Relaxed structures from a DFT study of CH3CH2I adsorbed on Ir(111) precovered with 11.6 F per nm²

They can include metastable forms and reference structures, such as a clean host or a free molecule. Learned potentials proposed many of the starting structures, and made any amorphous part.

A slab (C2F12H5IIr96), relaxed in rev-vdW-DF2 with the first 64 atoms held:
116
Lattice="10.9144 0 0 -5.4572 9.4522 0 0 0 30" pbc="T T F"
Ir 1.364 0.788 6
Ir 4.093 0.788 6
Ir 6.822 0.788 6
Ir 9.55 0.788 6
Ir 0 3.151 6
Ir 2.729 3.151 6
Ir 5.457 3.151 6
Ir 8.186 3.151 6
Ir -1.364 5.514 6
Ir 1.364 5.514 6
Ir 4.093 5.514 6
Ir 6.822 5.514 6
Ir -2.729 7.877 6
Ir 0 7.877 6
Ir 2.729 7.877 6
Ir 5.457 7.877 6
Ir 0 0 8.228
Ir 2.729 0 8.228
Ir 5.457 0 8.228
Ir 8.186 0 8.228
Ir -1.364 2.363 8.228
Ir 1.364 2.363 8.228
Ir 4.093 2.363 8.228
Ir 6.822 2.363 8.228
Ir -2.729 4.726 8.228
Ir 0 4.726 8.228
Ir 2.729 4.726 8.228
Ir 5.457 4.726 8.228
Ir -4.093 7.089 8.228
Ir -1.364 7.089 8.228
Ir 1.364 7.089 8.228
Ir 4.093 7.089 8.228
Ir 0 1.575 10.456
Ir 2.729 1.575 10.456
Ir 5.457 1.575 10.456
Ir 8.186 1.575 10.456
Ir -1.364 3.938 10.456
Ir 1.364 3.938 10.456
Ir 4.093 3.938 10.456
Ir 6.822 3.938 10.456
Ir -2.729 6.301 10.456
Ir 0 6.301 10.456
Ir 2.729 6.301 10.456
Ir 5.457 6.301 10.456
Ir -4.093 8.665 10.456
Ir -1.364 8.665 10.456
Ir 1.364 8.665 10.456
Ir 4.093 8.665 10.456
Ir 1.364 0.788 12.684
Ir 4.093 0.788 12.684
Ir 6.822 0.788 12.684
Ir 9.55 0.788 12.684
Ir 0 3.151 12.684
Ir 2.729 3.151 12.684
Ir 5.457 3.151 12.684
Ir 8.186 3.151 12.684
Ir -1.364 5.514 12.684
Ir 1.364 5.514 12.684
Ir 4.093 5.514 12.684
Ir 6.822 5.514 12.684
Ir -2.729 7.877 12.684
Ir 0 7.877 12.684
Ir 2.729 7.877 12.684
Ir 5.457 7.877 12.684
Ir 8.193 -0.001 14.948
Ir 4.095 2.35 14.941
Ir 6.827 2.337 14.913
Ir -1.355 2.358 14.949
Ir -2.703 4.735 14.913
Ir 0.004 4.721 14.947
Ir 2.72 4.711 14.882
Ir 5.465 4.722 14.857
Ir -4.082 7.093 14.942
Ir 1.351 7.097 14.916
Ir 4.102 7.106 14.882
Ir 0.01 -0.001 14.953
Ir 1.37 2.354 14.952
Ir -1.361 7.09 14.956
Ir -2.723 9.448 14.962
Ir 0.001 9.448 14.956
Ir 6.823 3.938 17.013
Ir 2.743 6.293 17.001
Ir 0.008 1.571 17.099
Ir 2.749 1.588 17.11
Ir 5.47 1.598 17.107
Ir 8.179 1.585 17.096
Ir -1.376 3.94 17.096
Ir 1.402 3.95 17.097
Ir 4.119 3.954 17.082
Ir -2.742 6.279 17.107
Ir 0.033 6.291 17.102
Ir 5.456 6.27 17.086
Ir -4.094 8.641 17.11
Ir 1.389 8.641 17.102
Ir 4.101 8.626 17.099
Ir -1.352 8.657 17.11
F 0.01 1.571 18.996
F 2.771 1.611 19.017
F 8.175 1.599 19.003
F 5.486 1.685 19.028
F -1.39 3.936 19.003
F 1.46 3.971 19.024
F -2.807 6.222 19.028
F 0.065 6.284 19.017
F -4.101 8.611 19.016
F 1.41 8.614 19.015
F 4.112 8.566 19.025
F -1.345 8.653 19.007
I 4.903 5.045 19.463
H 2.399 6.11 19.564
C 3.11 6.079 20.404
H 3.542 7.066 20.6
H 2.307 4.269 21.284
C 2.635 5.276 21.572
H 1.745 5.809 21.956
H 3.373 5.226 22.384

A slab (C2F12H5IIr96), relaxed in rev-vdW-DF2 with the first 64 atoms held:
116
Lattice="10.9144 0 0 -5.4572 9.4522 0 0 0 30" pbc="T T F"
Ir 1.364 0.788 6
Ir 4.093 0.788 6
Ir 6.822 0.788 6
Ir 9.55 0.788 6
Ir 0 3.151 6
Ir 2.729 3.151 6
Ir 5.457 3.151 6
Ir 8.186 3.151 6
Ir -1.364 5.514 6
Ir 1.364 5.514 6
Ir 4.093 5.514 6
Ir 6.822 5.514 6
Ir -2.729 7.877 6
Ir 0 7.877 6
Ir 2.729 7.877 6
Ir 5.457 7.877 6
Ir 0 0 8.228
Ir 2.729 0 8.228
Ir 5.457 0 8.228
Ir 8.186 0 8.228
Ir -1.364 2.363 8.228
Ir 1.364 2.363 8.228
Ir 4.093 2.363 8.228
Ir 6.822 2.363 8.228
Ir -2.729 4.726 8.228
Ir 0 4.726 8.228
Ir 2.729 4.726 8.228
Ir 5.457 4.726 8.228
Ir -4.093 7.089 8.228
Ir -1.364 7.089 8.228
Ir 1.364 7.089 8.228
Ir 4.093 7.089 8.228
Ir 0 1.575 10.456
Ir 2.729 1.575 10.456
Ir 5.457 1.575 10.456
Ir 8.186 1.575 10.456
Ir -1.364 3.938 10.456
Ir 1.364 3.938 10.456
Ir 4.093 3.938 10.456
Ir 6.822 3.938 10.456
Ir -2.729 6.301 10.456
Ir 0 6.301 10.456
Ir 2.729 6.301 10.456
Ir 5.457 6.301 10.456
Ir -4.093 8.665 10.456
Ir -1.364 8.665 10.456
Ir 1.364 8.665 10.456
Ir 4.093 8.665 10.456
Ir 1.364 0.788 12.684
Ir 4.093 0.788 12.684
Ir 6.822 0.788 12.684
Ir 9.55 0.788 12.684
Ir 0 3.151 12.684
Ir 2.729 3.151 12.684
Ir 5.457 3.151 12.684
Ir 8.186 3.151 12.684
Ir -1.364 5.514 12.684
Ir 1.364 5.514 12.684
Ir 4.093 5.514 12.684
Ir 6.822 5.514 12.684
Ir -2.729 7.877 12.684
Ir 0 7.877 12.684
Ir 2.729 7.877 12.684
Ir 5.457 7.877 12.684
Ir 5.462 0.002 14.948
Ir 1.373 2.357 14.862
Ir 4.109 2.364 14.928
Ir 9.535 2.364 14.908
Ir -2.724 4.728 14.945
Ir 0.005 4.715 14.901
Ir 2.747 4.73 14.924
Ir 5.475 4.73 14.948
Ir -1.37 7.096 14.921
Ir 1.386 7.096 14.919
Ir -2.717 9.449 14.936
Ir 5.463 9.427 14.915
Ir 2.734 9.45 14.948
Ir 6.823 2.36 14.95
Ir -4.087 7.081 14.952
Ir 4.102 7.084 14.953
Ir 0.006 1.573 17.015
Ir 0.02 6.276 17.037
Ir 2.689 1.584 17.094
Ir 5.443 1.571 17.098
Ir 8.212 1.575 17.093
Ir -1.322 3.935 17.094
Ir 1.348 3.92 17.098
Ir 4.107 3.942 17.073
Ir 6.845 3.935 17.098
Ir -2.689 6.298 17.101
Ir 2.706 6.281 17.098
Ir 5.468 6.304 17.103
Ir 1.362 8.645 17.101
Ir -4.082 8.683 17.095
Ir -1.356 8.659 17.1
Ir 4.109 8.672 17.102
F 5.409 1.582 19.006
F 8.217 1.58 19.011
F 6.864 3.934 18.996
F -1.225 3.964 19.034
F 4.167 3.973 19.012
F 2.641 6.222 19.019
F -2.652 6.298 19.006
F 5.477 6.313 19
F 1.351 8.616 19.006
F -4.059 8.714 19.021
F -1.361 8.664 19.013
F 4.12 8.685 19.014
I 1.919 2.663 19.503
H -0.631 1.64 19.56
C 0.124 1.628 20.356
H 0.522 0.619 20.507
H -0.645 3.4 21.349
C -0.305 2.384 21.582
H 9.743 1.834 21.99
H 0.472 2.41 22.36

A slab (C2F12H5IIr96), relaxed in rev-vdW-DF2 with the first 64 atoms held:
116
Lattice="10.9144 0 0 -5.4572 9.4522 0 0 0 30" pbc="T T F"
Ir 1.364 0.788 6
Ir 4.093 0.788 6
Ir 6.822 0.788 6
Ir 9.55 0.788 6
Ir 0 3.151 6
Ir 2.729 3.151 6
Ir 5.457 3.151 6
Ir 8.186 3.151 6
Ir -1.364 5.514 6
Ir 1.364 5.514 6
Ir 4.093 5.514 6
Ir 6.822 5.514 6
Ir -2.729 7.877 6
Ir 0 7.877 6
Ir 2.729 7.877 6
Ir 5.457 7.877 6
Ir 0 0 8.228
Ir 2.729 0 8.228
Ir 5.457 0 8.228
Ir 8.186 0 8.228
Ir -1.364 2.363 8.228
Ir 1.364 2.363 8.228
Ir 4.093 2.363 8.228
Ir 6.822 2.363 8.228
Ir -2.729 4.726 8.228
Ir 0 4.726 8.228
Ir 2.729 4.726 8.228
Ir 5.457 4.726 8.228
Ir -4.093 7.089 8.228
Ir -1.364 7.089 8.228
Ir 1.364 7.089 8.228
Ir 4.093 7.089 8.228
Ir 0 1.575 10.456
Ir 2.729 1.575 10.456
Ir 5.457 1.575 10.456
Ir 8.186 1.575 10.456
Ir -1.364 3.938 10.456
Ir 1.364 3.938 10.456
Ir 4.093 3.938 10.456
Ir 6.822 3.938 10.456
Ir -2.729 6.301 10.456
Ir 0 6.301 10.456
Ir 2.729 6.301 10.456
Ir 5.457 6.301 10.456
Ir -4.093 8.665 10.456
Ir -1.364 8.665 10.456
Ir 1.364 8.665 10.456
Ir 4.093 8.665 10.456
Ir 1.364 0.788 12.684
Ir 4.093 0.788 12.684
Ir 6.822 0.788 12.684
Ir 9.55 0.788 12.684
Ir 0 3.151 12.684
Ir 2.729 3.151 12.684
Ir 5.457 3.151 12.684
Ir 8.186 3.151 12.684
Ir -1.364 5.514 12.684
Ir 1.364 5.514 12.684
Ir 4.093 5.514 12.684
Ir 6.822 5.514 12.684
Ir -2.729 7.877 12.684
Ir 0 7.877 12.684
Ir 2.729 7.877 12.684
Ir 5.457 7.877 12.684
Ir 5.459 0.017 14.875
Ir 8.212 0.008 14.914
Ir 6.829 2.363 14.947
Ir 0.007 4.72 14.947
Ir 2.734 4.701 14.92
Ir 5.46 4.719 14.949
Ir 8.19 4.714 14.946
Ir -4.093 7.089 14.942
Ir -1.379 7.077 14.892
Ir 1.366 7.08 14.853
Ir 4.115 7.092 14.917
Ir 0.015 0.005 14.952
Ir 2.734 0.001 14.951
Ir -1.351 2.364 14.955
Ir 1.373 2.36 14.962
Ir 4.1 2.359 14.952
Ir 2.698 6.326 17.04
Ir 1.384 8.638 17
Ir 5.472 1.529 17.096
Ir 8.186 1.549 17.099
Ir 0.013 1.572 17.108
Ir 2.756 1.555 17.112
Ir -1.351 3.946 17.103
Ir 4.082 3.947 17.1
Ir 6.82 3.923 17.095
Ir 1.375 3.97 17.114
Ir -2.733 6.294 17.074
Ir 0.024 6.313 17.104
Ir 5.433 6.303 17.09
Ir -1.328 8.641 17.081
Ir 4.078 8.648 17.095
Ir -4.068 8.656 17.103
F 5.486 1.408 19.021
F 2.773 1.531 19.017
F 8.171 1.506 19.012
F 0.019 1.577 19.004
F 6.813 3.909 18.992
F -1.342 3.972 19.012
F 1.373 4.021 19.034
F 4.074 3.963 19.008
F -2.789 6.273 19.018
F 5.4 6.302 18.999
F -4.03 8.646 19.012
F 4.1 8.661 19.016
H 2.606 6.426 19.301
I -0.492 7.453 19.51
H 1.873 8.862 19.756
C 2.388 6.789 20.339
C 1.512 8.004 20.338
H 3.374 7.062 20.747
H 1.971 5.934 20.888
H 1.198 8.34 21.337

A slab (C2F12H5IIr96), relaxed in rev-vdW-DF2 with the first 64 atoms held:
116
Lattice="10.9144 0 0 -5.4572 9.4522 0 0 0 30" pbc="T T F"
Ir 1.364 0.788 6
Ir 4.093 0.788 6
Ir 6.822 0.788 6
Ir 9.55 0.788 6
Ir 0 3.151 6
Ir 2.729 3.151 6
Ir 5.457 3.151 6
Ir 8.186 3.151 6
Ir -1.364 5.514 6
Ir 1.364 5.514 6
Ir 4.093 5.514 6
Ir 6.822 5.514 6
Ir -2.729 7.877 6
Ir 0 7.877 6
Ir 2.729 7.877 6
Ir 5.457 7.877 6
Ir 0 0 8.228
Ir 2.729 0 8.228
Ir 5.457 0 8.228
Ir 8.186 0 8.228
Ir -1.364 2.363 8.228
Ir 1.364 2.363 8.228
Ir 4.093 2.363 8.228
Ir 6.822 2.363 8.228
Ir -2.729 4.726 8.228
Ir 0 4.726 8.228
Ir 2.729 4.726 8.228
Ir 5.457 4.726 8.228
Ir -4.093 7.089 8.228
Ir -1.364 7.089 8.228
Ir 1.364 7.089 8.228
Ir 4.093 7.089 8.228
Ir 0 1.575 10.456
Ir 2.729 1.575 10.456
Ir 5.457 1.575 10.456
Ir 8.186 1.575 10.456
Ir -1.364 3.938 10.456
Ir 1.364 3.938 10.456
Ir 4.093 3.938 10.456
Ir 6.822 3.938 10.456
Ir -2.729 6.301 10.456
Ir 0 6.301 10.456
Ir 2.729 6.301 10.456
Ir 5.457 6.301 10.456
Ir -4.093 8.665 10.456
Ir -1.364 8.665 10.456
Ir 1.364 8.665 10.456
Ir 4.093 8.665 10.456
Ir 1.364 0.788 12.684
Ir 4.093 0.788 12.684
Ir 6.822 0.788 12.684
Ir 9.55 0.788 12.684
Ir 0 3.151 12.684
Ir 2.729 3.151 12.684
Ir 5.457 3.151 12.684
Ir 8.186 3.151 12.684
Ir -1.364 5.514 12.684
Ir 1.364 5.514 12.684
Ir 4.093 5.514 12.684
Ir 6.822 5.514 12.684
Ir -2.729 7.877 12.684
Ir 0 7.877 12.684
Ir 2.729 7.877 12.684
Ir 5.457 7.877 12.684
Ir 0.005 0.018 14.876
Ir 8.171 0.009 14.914
Ir -1.358 2.362 14.946
Ir 0.009 4.72 14.949
Ir 5.461 4.714 14.942
Ir 8.192 4.703 14.922
Ir -4.086 7.085 14.866
Ir -1.34 7.092 14.921
Ir 1.371 7.084 14.945
Ir 4.086 7.077 14.88
Ir -2.721 9.45 14.945
Ir 5.46 0.001 14.953
Ir 1.373 2.361 14.952
Ir 4.097 2.358 14.959
Ir 6.822 2.359 14.953
Ir 2.735 4.72 14.952
Ir -2.732 6.304 17.046
Ir 4.101 8.659 17.006
Ir 0.008 1.542 17.098
Ir 2.727 1.549 17.109
Ir 5.467 1.567 17.105
Ir 8.21 1.551 17.099
Ir -1.367 3.944 17.097
Ir 1.375 3.932 17.098
Ir 4.11 3.949 17.107
Ir 6.832 3.955 17.103
Ir 0 6.301 17.093
Ir 2.765 6.312 17.099
Ir 5.493 6.302 17.08
Ir -4.089 8.635 17.076
Ir -1.374 8.643 17.102
Ir 1.398 8.656 17.099
F 0.01 1.474 19.023
F 2.714 1.506 19.02
F 8.231 1.523 19.006
F 5.472 1.563 19.002
F -1.362 3.941 19.008
F 1.378 3.93 18.996
F 4.128 3.969 19.013
F 6.818 3.965 19.023
F 0.038 6.299 19.003
F 2.837 6.354 19.024
F -1.366 8.631 19.027
F 1.432 8.653 19.006
H -2.493 6.308 19.18
I 5.608 7.763 19.392
C -2.682 6.293 20.297
H 7.761 5.335 20.535
H -2.962 8.457 20.568
H -1.651 6.34 20.691
C -3.442 7.484 20.729
H -3.965 7.403 21.69

A slab (C2F12H5IIr96), relaxed in rev-vdW-DF2 with the first 64 atoms held:
116
Lattice="10.9144 0 0 -5.4572 9.4522 0 0 0 30" pbc="T T F"
Ir 1.364 0.788 6
Ir 4.093 0.788 6
Ir 6.822 0.788 6
Ir 9.55 0.788 6
Ir 0 3.151 6
Ir 2.729 3.151 6
Ir 5.457 3.151 6
Ir 8.186 3.151 6
Ir -1.364 5.514 6
Ir 1.364 5.514 6
Ir 4.093 5.514 6
Ir 6.822 5.514 6
Ir -2.729 7.877 6
Ir 0 7.877 6
Ir 2.729 7.877 6
Ir 5.457 7.877 6
Ir 0 0 8.228
Ir 2.729 0 8.228
Ir 5.457 0 8.228
Ir 8.186 0 8.228
Ir -1.364 2.363 8.228
Ir 1.364 2.363 8.228
Ir 4.093 2.363 8.228
Ir 6.822 2.363 8.228
Ir -2.729 4.726 8.228
Ir 0 4.726 8.228
Ir 2.729 4.726 8.228
Ir 5.457 4.726 8.228
Ir -4.093 7.089 8.228
Ir -1.364 7.089 8.228
Ir 1.364 7.089 8.228
Ir 4.093 7.089 8.228
Ir 0 1.575 10.456
Ir 2.729 1.575 10.456
Ir 5.457 1.575 10.456
Ir 8.186 1.575 10.456
Ir -1.364 3.938 10.456
Ir 1.364 3.938 10.456
Ir 4.093 3.938 10.456
Ir 6.822 3.938 10.456
Ir -2.729 6.301 10.456
Ir 0 6.301 10.456
Ir 2.729 6.301 10.456
Ir 5.457 6.301 10.456
Ir -4.093 8.665 10.456
Ir -1.364 8.665 10.456
Ir 1.364 8.665 10.456
Ir 4.093 8.665 10.456
Ir 1.364 0.788 12.684
Ir 4.093 0.788 12.684
Ir 6.822 0.788 12.684
Ir 9.55 0.788 12.684
Ir 0 3.151 12.684
Ir 2.729 3.151 12.684
Ir 5.457 3.151 12.684
Ir 8.186 3.151 12.684
Ir -1.364 5.514 12.684
Ir 1.364 5.514 12.684
Ir 4.093 5.514 12.684
Ir 6.822 5.514 12.684
Ir -2.729 7.877 12.684
Ir 0 7.877 12.684
Ir 2.729 7.877 12.684
Ir 5.457 7.877 12.684
Ir 5.459 0.017 14.876
Ir 8.212 0.008 14.914
Ir 6.829 2.363 14.947
Ir 0.008 4.72 14.947
Ir 2.735 4.701 14.92
Ir 5.46 4.719 14.949
Ir 8.19 4.714 14.946
Ir -4.093 7.089 14.942
Ir -1.378 7.077 14.892
Ir 1.367 7.08 14.853
Ir 4.115 7.092 14.917
Ir 0.015 0.005 14.952
Ir 2.734 0.001 14.951
Ir -1.351 2.364 14.955
Ir 1.373 2.36 14.962
Ir 4.1 2.359 14.952
Ir 2.699 6.326 17.04
Ir 1.385 8.638 17
Ir 5.472 1.529 17.096
Ir 8.186 1.549 17.099
Ir 0.014 1.572 17.108
Ir 2.756 1.555 17.112
Ir -1.35 3.946 17.103
Ir 4.082 3.947 17.1
Ir 6.821 3.924 17.095
Ir 1.375 3.97 17.115
Ir -2.733 6.294 17.074
Ir 0.025 6.314 17.104
Ir 5.433 6.303 17.09
Ir -1.328 8.641 17.081
Ir 4.078 8.648 17.095
Ir -4.067 8.656 17.103
F 5.486 1.409 19.021
F 2.774 1.532 19.017
F 8.172 1.506 19.012
F 0.019 1.576 19.004
F 6.813 3.909 18.992
F -1.342 3.972 19.012
F 1.373 4.021 19.034
F 4.074 3.964 19.007
F -2.79 6.272 19.018
F 5.4 6.302 18.999
F -4.03 8.646 19.012
F 4.098 8.66 19.017
H 2.6 6.428 19.319
I -0.496 7.456 19.509
H 1.868 8.867 19.752
C 1.504 8.014 20.34
C 2.379 6.797 20.353
H 3.364 7.073 20.763
H 1.96 5.948 20.908
H 1.187 8.359 21.334
